Calculated properties

Calculations on an F atom (bonded to Al of the surface) of reacted F2 (split into 2 × F (on Al)) on clean (10-10)-oriented AlN surface (adsorbed at an areal density of 1.08/nm²) with HSE06 ΔSCF on r2SCAN+rVV10 geometries (remark: not checked against measurements; other products may be lower) yield a F 1s binding energy shift relative to F bonded to F in gas-phase F$_2$ of -7.63 eV. With optB88-vdW//rev-vdW-DF2, we obtain for the reaction Ru(CH3)Cp(CO)2(g) + 8 CH3CH(CH3)OH(g) → Ru(s) + 8 CH3C(CH3)O(g) + 2 CO(g) + 6 CH4(g) (remark: this method missed its lab check, putting depositions too far uphill) a reaction energy without zero-point or thermal corrections of 0.49 eV, a reaction free energy at 200 °C with each gas at 1 bar of -5.83 eV, a reaction free energy at 300 °C with each gas at 1 bar of -6.96 eV and a reaction free energy at 400 °C with each gas at 1 bar of -8.08 eV. With BEEF-vdW on rescaled rev-vdW-DF2 geometries, we obtain for C diffusion toward the bulk at the (111) face of Ni in its ferromagnetic state (2.1 C atoms/nm², from the lowest-energy site within 2.15 Å below the surface to the lowest-energy site at a depth of 2.15–4.3 Å) (remark: the same calculation in rev-vdW-DF2 missed its lab check) a zero-point-exclusive overall barrier height of 2.10 eV. With HSE06-D3(BJ)//r2SCAN+rVV10, we obtain for the reaction O-H* + MgCp2 → O-Mg(C5H5)* + CpH (first ligand exchange) on hydroxylated wz-ZnO ((10-10)) with surface densities of 3.0 terminal OH, 3.0 bridging OH and 3.0 H$_2$O per nm² (A = 1.34 nm² per surface cell) (remark: not checked against measurements) a reaction energy at the most stable site found, from separated reactants to separated products of -1.35 eV. With r2SCAN on r2SCAN+rVV10 geometries, we obtain for intact adsorbed hexafluoroacetylacetone (enol) on hydroxylated hexagonal La$_2$O$_3$(0001) (10.0 OH/nm²) (adsorbed at an areal density of 0.83/nm²) (remark: one of several forms of this termination; the surface is metastable, as it has a lower form; a bond of the surface opens) an adsorbate-induced vacuum level shift relative to the adsorbate-free surface of 1.36 eV. Calculations on TiO$_2$:Zn,Sb (rutile, 1 Zn_Ti + 2 Sb_Ti in 16 f.u.) (lowest-energy arrangement found, fully relaxed cell, space group Fmm2, axes of the ideal rutile cell with a ≤ b) with DFT-LDA (remark: not checked against measurements; the rutile cell can't hold a distortion that may lower it) yield a lattice constant a of 4.577 angstrom, a lattice parameter b of 4.577 angstrom, a unit-cell edge length c of 2.948 angstrom, a formula unit volume V$_{fu}$ of 30.87 Å3 and a largest cell-angle deviation Δθ$_{max}$ from 90° of 0.2 deg. With r2SCAN+rVV10, we obtain for the band of the rock of CH3 bonded to Si (mixed with the antisymmetric Si-C stretch of CH3 bonded to Si; the 2nd highest in wavenumber of 3 such; 2 modes per cell) at the reacting site after the step S-H* + SiMe3(NMe2) → S-SiMe3* + HNMe2 on (110) face of zinc-blende ZnS covered with one H$_2$S per outermost zinc atom, with one in three molecules dissociated into SH and H (in-plane cell area of 1.2 nm²) (remark: the product may have lower forms) an intensity-weighted average harmonic wavenumber of 775 cm^-1 and a harmonic wavenumber after deuteration (H → D) of 631 cm^-1. Calculations on an N atom (bonded to 4 Ga at 1.94 to 1.96 Å; 3.2 Å from the defect's centre; 6.1 Å into the GaN from the interface at the N face (000-1) of GaN) at an N vacancy (charge 0; spin moment 1 μB; 6.2 Å into the GaN from the interface at the N face (000-1) of GaN) in a stack of pseudomorphic Al0.25Ga0.75N on GaN(0001) with r2SCAN ΔSCF on HSE06 geometries (remark: atoms' shifts narrowly missed their lab check; one small model of the interface; the alloy is an ordered stand-in; the mean of any spin-split line) yield a ΔE$_B$(N 1s) with respect to the mean E$_B$ inside the GaN without the defect of -0.14 eV. Calculations on Si$_2$H$_6$(a) → SiH$_3$SiH$_2$(a) + H(a) on Si-terminated NiSi$_2$(111) predosed to a coverage of 9.5 Cl atoms/nm² (in-plane cell area 1.15 nm²) with rev-vdW-DF2 (remark: the surface itself rearranges; the layer rearranges into a higher form than its reference, and a lower one may exist) yield a Si-H separation at the saddle point for the dissociating bond of 1.98 angstrom, a ν‡ (magnitude of the imaginary frequency, fixed slab) of 948 cm^-1, a net adsorbate charge at the transition state from Bader analysis of -0.12 e and a ZPVE correction to the forward barrier height of -0.06 eV. With r2SCAN meta-GGA, we obtain for interstitial B paired with Al substituting for Mo in cubic Mo (Im-3m) (108-site cell, d$_{pair}$ = 4.77 Å, 1 host neighbor in common, CN(B–Mo) = 6) a change in relaxation volume upon pair formation of -0.4 Å3, a largest shift in position of any host atom of 0.47 angstrom, a net Bader charge of aluminum of 1.20 e, a d$_{min}$(Al-Mo) of 2.73 angstrom, a distance of the aluminum atom from its nominal lattice position of 0.09 angstrom and a net Bader charge of boron of -1.02 e. Calculations on TaF$_5$* → TaF$_4$* + F* over Si-terminated TaSi$_2$(10-12) in the presence of 3.9 N(CH$_3$)$_2$ per nm² (in-plane cell area 1.53 nm²) with harmonic transition-state theory on RPBE//rev-vdW-DF2 (remark: the layer rearranges into a higher form than its reference, and a lower one may exist; may be too fast, as any rise to the separated fragments isn't counted) yield a log10 of the reactive sticking coefficient at 300 °C, neglecting site blocking by the layer of -33.1. Calculations on Ca on Y's site in cubic Y2O3 (Ia-3) (on the Y site with 6 O neighbours at a mean 2.28 Å, net spin 2 μB at charge +1 and 1 μB at charge 0) with HISS (remark: the same atoms are lower as another defect; from an extrapolated curve; such values missed their lab check) yield a reorganisation energy λ for q = +1, starting at the q = 0 equilibrium geometry of 1.30 eV and a Huang–Rhys factor on the q = +1 potential energy surface, starting from the q = 0 structure of 36. Calculations on antipolar orthorhombic (Pbca) HfO2 with Y on 12.5% of the cation sites and W on 6.25% of the cation sites (stress-free, one quasi-random Hf26Y4W2O64 cell) with r2SCAN+rVV10 yield an effective coordination number around O of 3.3 and a mean O bond length of 2.123 angstrom. Calculations on an In atom (with a share of the trapped electrons; neighbours O at 2.15, 2.24, 2.25 and 2.37 Å; nearest metal Ga at 2.76 Å; 2.87 Å from the defect) at interstitial H (charge -1; as a hydroxyl; nearest metals Zn at 2.4 Å, In at 2.6 Å, In at 2.7 Å, Ga at 2.9 Å and Zn at 2.9 Å) in In-Ga-Zn oxide (amorphous, 1:1:2 metal atomic ratio) with LAK on r2SCAN geometries (remark: such values missed their lab check, which had only other elements; a learned potential made the glass; it may ionize in a larger cell; metals trap two of the electrons, and in HSE06 such forms are almost never as stable as charge +1; includes a lasting rearrangement of the glass; the sign means little, as η is near 1) yield a ¹¹⁵In C_Q of -227 MHz and a η$_Q$ of 0.81. Calculations on gaseous Si(NMe2)3 (name: tris(dimethylamido)silicon) with binary-encounter-Bethe (BEB) theory on G0W0 levels//ωB97X-D3(BJ) (remark: this method missed its lab check) yield a total electron-impact ionization cross section at the peak of 29.9 Å². Calculations on a neutral S atom on N's site in adsorbate-free GaN(11-20) (A = 1.14 nm² per surface cell) with rev-vdW-DF2//r2SCAN+rVV10 (remark: r2SCAN+rVV10 missed its lab check; may include the trapping of the dopant's carrier) yield a surface segregation energy from the fifth atomic layer (negative if favorable) of -2.32 eV, a ΔE$_{seg}$, 5th → 2nd atomic layer (< 0 if favourable) of -0.88 eV, a segregation energy from the fifth to the third atomic layer (negative if favorable) of -0.33 eV and an E$_{seg}$(5→4) (negative = favourable) of -0.05 eV.